DFT results

Task: estimate the r2SCAN meta-GGA result for BaIrGa3 [Imma].
Answer: occupation n_5p per Ba atom 5.9, barycentre of the filled part of the Ba 5p band referenced to the Fermi energy -14.06 eV, occupation n_5d per Ir atom 8.1, barycentre of the filled part of the Ir 5d band referenced to the Fermi energy -3.27 eV, occupation n_4s per Ga atom 1.2 and barycentre of the filled part of the Ga 4s band referenced to the Fermi energy -6.73 eV

Task: estimate the r2SCAN meta-GGA result for AlMn₂Ti₃ [P4/mmm, no. 123].
Answer: occupation n_3d per Ti atom 2.9, barycentre of the filled part of the Ti 3d band referenced to the Fermi energy -1.77 eV, occupation n_3d per Mn atom 6.0, barycentre of the filled part of the Mn 3d band referenced to the Fermi energy -1.38 eV, occupation n_3p per Al atom 2.5 and barycentre of the filled part of the Al 3p band referenced to the Fermi energy -2.82 eV

Q: What does r2SCAN meta-GGA give for Ta₃LaO₉ [C2/m, no. 12]?
A: The occupation n_5d per La atom is 1.0, the La 5d-band center vs. VBM (occupied states) is -2.86 eV, the occupation n_4f per La atom is 0.2, the La 4f-band center vs. VBM (occupied states) is -1.70 eV, the occupation n_5d per Ta atom is 2.3 and the Ta 5d-band center vs. VBM (occupied states) is -3.92 eV.

Task: estimate the r2SCAN meta-GGA result for HfZr3C2Sb2 [P3m1].
Answer: occupation n_5d per Hf atom 3.0, occupation n_4d per Zr atom 3.0, occupation n_2p per C atom 3.3, barycentre of the filled part of the C 2p band referenced to the Fermi energy -3.42 eV, occupation n_5s per Sb atom 1.6 and barycentre of the filled part of the Sb 5s band referenced to the Fermi energy -9.90 eV